Computed values

- BiYO₄ [I4₁/amd, #141], Ba_Y center, on 1 of 4 sublattice sites: SevenNet-l3i5 (machine-learned potential) substitution energy 4.6 eV
- MoWO₆ [P4cc, #103], Ta_W center, on 1 of 4 sublattice sites: HSE03 (remark: doubtful) net spin moment of the cell 0.004 μB, largest spin moment on one atom 0.001 μB
- NbTi₄N₅ [Immm, #71], (001) slab, 15.2 Å thick film: PET-OMat-S (machine-learned potential) surface energy 2.5 J/m²
- MoC [F-43m]: PET-OMat-S (machine-learned potential) volume 13 Å³ per atom
- AlYSc₂N₄ [Pmmm, #47]: DFT-PBEsol calculated band gap 0.2 eV
- Ti₂CN [Pmmn, #59]: DFT-PBE density of states within about 0.2 eV of the Fermi level 0.288 states/eV per atom
- alpha-bismuth(III) selenide, freestanding sheet, thickness 1 layer: PET-OMat-S+D3(BJ) (machine-learned potential) cleavage energy 0.4 J/m²
- GaAlLu₆O₁₂ [R3̄, #148]: DFT (LDA) hole mass (harmonic mean over directions) 1.913 m_e
- GaIn₂P₃ [P3m1, #156], Ge_In center (site 2 of 2), on 1 of 8 sublattice sites: DFT (LDA) (remark: doubtful: it includes the strain energy of another functional's geometry) substitution energy 1.0 eV
- Ni₃Co₂Gd [Cmmm, #65]: DFT-PBEsol (remark: not the ground state) mean distance from Ni to its 6 nearest neighbours 2.420 Å
- Ga2Te2S [Cc]: DFT-PBE density 4.662 g/cm³, mean distance to the nearest neighbour 2.468 Å, lattice constant a 12.31 Å, lattice constant b 7.729 Å, lattice constant c 7.456 Å, β of the conventional cell 121.0 °
- ferric oxychloride [Pmmn, #59], freestanding sheet, thickness 1 layer: rVV10 (remark: not the ground state) net moment 1.3 μB per atom
- antimony(III) telluride [R3̄m, #166], neutral Hᵢ center, Sb-rich environment, 35 atoms per supercell: r2SCAN+D3(BJ) (remark: doubtful: it includes the strain energy of another functional's geometry) defect formation energy 1.2 eV
- C15 W₂Hf, neutral Va_W center, W-rich environment, 24 atoms per supercell: DFT-PBE defect formation energy 4.0 eV
- Cu4Al [R-3m], (10-11) surface, 4.5 Å film: DFT-r2SCAN density of states within about 0.2 eV of the Fermi level 0.310 states/eV per atom
- BiSbTe₃ [R3m, #160], freestanding sheet, 2 ML: r2SCAN+rVV10 (remark: doubtful) ionization potential 5.0 eV
- NiCo₃Si₂ [P2₁/m, #11]: r2SCAN+rVV10 density of states within about 0.4 eV of the Fermi level 0.779 states/eV per atom
- boron nitride [Fmm2, #42], freestanding sheet, thickness 1 layer: PET-MAD-S 1.6 (machine-learned potential) (remark: doubtful: it includes the strain energy of another functional's geometry) energy of formation -1.4 eV per atom
- AlBAs₂ [C2/m, #12]: DFT-PBE shortest distance between two atoms 2.061 Å
- Al₂Ga₃Sb₅ [R3m, #160], (112̄0) slab, 8.7 Å thick film: DFT-PBE ionization potential 4.7 eV
- low cristobalite (silicon dioxide), (001) slab, 8.8 Å thick film: DFT (LDA) (remark: doubtful: it includes the strain energy of another functional's geometry) surface energy 2.1 J/m² [expt.: SiO2 (amorphous): mean surface energy 0.26 J/m² (296 K, total surface energy, anhydrous, heat of solution)]
- TaW3S6Te2 [P3m1], Sb substituting for Te (9-fold site), 1 in 6: MACE-MPA-0 (machine-learned potential) (remark: doubtful: it includes the strain energy of another functional's geometry) substitution energy 0.3 eV
- Sn2GeSe6, neutral Sn-on-Se antisite (next to 1 Ge and 2 Sn) in a sheet, 27-atom cell: DFT-PBEsol (remark: doubtful) ionization potential 5.0 eV
- AlFeLa₂O₆ [R3̄, #148], neutral Va_Al center, 40-atom host supercell, chemical potentials taken from the elemental phases: DFT-PBEsol defect formation energy 6.3 eV